Within HSE06 on r2SCAN+rVV10 geometries, beryllium and titanium co-doped zinc blende GaN, 8.33 at.% Be and 8.33 at.% Ti on the cation sublattice (zero stress, one Ga<sub>40</sub>Be<sub>4</sub>Ti<sub>4</sub>N<sub>48</sub> special quasirandom structure (SQS)) (remark: not checked against measurements) is found to have a highest filled level relative to the wurtzite phase's (aligned at the anions) of -0.19 eV and a lowest empty level relative to the wurtzite phase's (aligned at the anions) of 0.23 eV.